Calculated properties

DFT-r2SCAN run on tetragonal Mg2O4Si (#122), at a pressure of 1.5 GPa finished: static dielectric constant = 9; vs observed: Mg2O4Si (Pnma) at ambient pressure: static permittivity 6.22
SCAN run on cubic In2PdRh (#225), cell parameters taken from PdNiIn2 finished: density of states within about 0.2 eV of the Fermi level = 0.486 states/eV per atom, mean Fermi velocity = 7.127 10⁵ m/s
PBEsol+SOC run on orthorhombic Fe5Ir (#65) finished: magnetic moment = 2.2 μB per atom
DFT (LDA) run on Pb2SeTe (Pmm2) finished: lowest optical phonon at the zone centre (negative if imaginary) = -34.89 cm⁻¹
PET-OMat-S (machine-learned potential) run on V2Ni (Fmmm), +2% biaxial strain in the (010) plane, other dimensions held (remark: without LO-TO splitting) finished: highest zone-center phonon = 255 cm⁻¹
DFT-r2SCAN run on monoclinic BaCd2Cs2Se4 (#12), +3.6% [100] uniaxial strain finished: static dielectric constant = 10
HISS run on rhombohedral MgPb4S5 (#166) finished: theoretical smallest direct gap = 1.246 eV
DFT-r2SCAN run on BaMo2O4 (Imma) finished: formation energy = -2.0 eV per atom